Simulation summary

Within HSE06 on r²SCAN geometries, an H on metal at an O vacancy holding one H (charge -1; with two electrons trapped on metals) in low-density amorphous InGaZnO₄ (5.24 g/cm³) (remark: such values missed their lab check, which had only other elements; a learned potential made the glass; some sites may ionize in a larger cell; some sites include a lasting rearrangement of the glass; most sites are probably less stable than at charge +1) is found to have an avg. absolute ²H QCC (C_Q, 30 sites) of 0.068 MHz, a smallest absolute ²H quadrupole coupling constant C_Q among 30 sites of 0.041 MHz, a ²H nuclear quadrupole coupling constant C_Q (absolute value, maximum over 30 sites) of 0.098 MHz, a SD (1σ) of abs(C_Q) for ²H over 30 sites of 0.015 MHz and a mean absolute value of C_Q(H-2) over the 10 sites bonded to 1 Ga plus 1 Zn of 0.072 MHz.
An H on metal at an O vacancy holding two H (charge 0) in non-crystalline In–Ga–Zn oxide with [In]:[Ga]:[Zn] = 1:1:2 was studied in HSE06 on r²SCAN geometries (remark: such values missed their lab check, which had only other elements; a learned potential made the glass; some sites include a lasting rearrangement of the glass), where its avg. absolute ²H QCC (C_Q, 16 sites) equals 0.066 MHz, its smallest absolute ²H quadrupole coupling constant C_Q among 16 sites equals 0.052 MHz, its ²H nuclear quadrupole coupling constant C_Q (absolute value, maximum over 16 sites) equals 0.089 MHz and its SD (1σ) of abs(C_Q) for ²H over 16 sites equals 0.011 MHz.
Within r2SCAN, a hydroxyl's H at an O vacancy holding two H (charge +2) in non-crystalline In–Ga–Zn oxide with [In]:[Ga]:[Zn] = 2:1:2 (remark: such values missed their lab check, which had only other elements; a learned potential made the glass; some sites aren't minima in HSE06; some sites include a lasting rearrangement of the glass) is found to have an avg. absolute ²H QCC (C_Q, 7 sites) of 0.221 MHz, a smallest absolute ²H quadrupole coupling constant C_Q among 7 sites of 0.153 MHz, a ²H nuclear quadrupole coupling constant C_Q (absolute value, maximum over 7 sites) of 0.274 MHz and a SD (1σ) of abs(C_Q) for ²H over 7 sites of 0.044 MHz.
A hydroxyl's H at interstitial H (charge -1; with two electrons trapped on metals) in non-crystalline In–Ga–Zn oxide with [In]:[Ga]:[Zn] = 1:4:1 was studied in HSE06 on r²SCAN geometries (remark: such values missed their lab check, which had only other elements; a learned potential made the glass; some sites may ionize in a larger cell; some sites aren't minima in HSE06; most sites include a lasting rearrangement of the glass; most sites are probably less stable than at charge +1), where its avg. absolute ²H QCC (C_Q, 34 sites) equals 0.238 MHz, its smallest absolute ²H quadrupole coupling constant C_Q among 34 sites equals 0.087 MHz, its ²H nuclear quadrupole coupling constant C_Q (absolute value, maximum over 34 sites) equals 0.317 MHz, its SD (1σ) of abs(C_Q) for ²H over 34 sites equals 0.054 MHz, its average of abs(C_Q) for hydrogen-2 over the 7 sites where the O it is bound to is bonded to 2 Ga equals 0.222 MHz and its arithmetic mean of the ²H C_Q magnitudes at the 7 sites where the O carrying the H is bound to 1 In and 1 Ga equals 0.252 MHz.